First-principles data

According to HSE, ordered Ge₀.₈₇₅Si₀.₁₂₅ (Amm2, No. 38) (shear strain of +6.75% between the [001] and [100] directions) has a theoretical band gap of 0.00 eV.

According to LDA, chalcopyrite ZnGeAs₂ (I4̄2d, No. 122) (+1.5% axial strain in the [001] direction) has a lowest optical phonon at the zone centre (negative if imaginary) of 69.36 cm⁻¹.